DFT results

Nb2SiC (P63/mmc) by DFT (PBEsol) -> volume 13.6 Å³/atom